DFT results

aluminium nitride (AlN) (P63mc, No. 186), ordered alloy with Si on 1 of 8 N sites, wurtzite structure, neutral Al8N7Si cell of symmetry P3m1, in tension along [0001], other stresses relaxed by DFT-r2SCAN (remark: run without spin, though a magnetic state lies lower at the highest stress; on a coarse k-mesh that may miss the band edges) -> band gap (from the highest filled to the lowest empty level, so zero if the guest adds carriers, at r2SCAN's highest stress) 0.00 eV
monoclinic hafnium(IV) oxide, F_O–V_O, in its lowest form at each charge by DFT-HSE06 (remark: the pair may not be bound; not checked against measurements) -> transition level above valence band (+3/+2) 3.49 eV, pressure coefficient of the transition level's height above the valence band (+3/+2) -15 meV/GPa, pressure coefficient of the transition level's depth below the conduction band (+3/+2) 16 meV/GPa